PdInTe (F-43m) / r²SCAN / shortest Pd–In distance: 2.86 Å / shortest Pd–Te distance: 2.86 Å
Ca₂InO₃F (P4/nmm) / r²SCAN / volume: 14.5 Å^3/atom